We ran r2SCAN+rVV10 on the reaction O-H* + SiH2(NEt2)2 → O-SiH(NEt2)2* + H2 (first ligand exchange) on OH-terminated α-cristobalite SiO₂(101) with 4.9 OH nm⁻² as single silanols (calculated in a cell of 1.63 square nanometers) and found that its ΔZPE‡ relative to the adsorbed pre-reaction complex is -0.08 eV, its vibrational zero-point contribution to the saddle-point energy relative to the reactants at infinite separation is -0.08 eV, its ZPE contribution to the adsorption energy of the intact reactant is 0.00 eV and its ZPE correction to the reaction energy from separated reactants to separated products is -0.21 eV. When the reaction SiH4(g) → SiH3* + H* (dissociative adsorption) at the two atoms of one dimer (bare Si and bare Si) on otherwise Cl-passivated Si(001)-2×1 surface (cell cross-section 2.36 nm² parallel to the surface) is calculated with r2SCAN+rVV10, the ΔE_ZPE of the intrinsic activation barrier (adsorbed state → TS) is -0.02 eV, the change in the transition-state energy on including ZPE, versus separated reactants is 0.03 eV, the change in zero-point energy on adsorption, before reaction is 0.05 eV and the zero-point energy correction to the reaction energy from the separated reactants to the product is 0.07 eV.